Simulation summary

| compound | symmetry | system | functional | remark | computed bandgap energy [eV] | experimental value |
|---|---|---|---|---|---|---|
| ZrS3 | P2_1/m, #11 | +0.75% [100] uniaxial strain | LC-ωPBE | - | 6.88 | unstrained ZrS3 (ZrSe3 type, P21/m): optical gap = 2.2 eV (optical absorption) |
| Mn2N | P6_3/mmc, #194 | (0001)-plane biaxial strain: +3.6%, cell clamped out of plane | PBEsol+DMFT | - | 0.00 | - |
| Rb2PdH2 | I4/mmm, #139 | - | DD-RSH-CAM | - | 2.40 | - |
| HfNbZnC | P-3m1, #164 | - | MS-PBEl | - | 0.00 | - |
| Cd8S3SeTe4 | P3m1, #156 | - | LC-ωPBE | - | 5.55 | - |
| GeSi5 | I-4m2, #119 | uniaxial strain ∥ [110]: -3%, transverse dimensions constant | GGA-PBEsol | doubtful: the gap is so narrow that the bands may be crossed or inverted | 0.07 | - |
| MnPd2Sn | Fm-3m | - | r2SCAN+SOC | - | 0.00 | - |
| Ta4CP2N | P-3m1 | on the lattice of V4CP2N | HSE | - | 0.00 | - |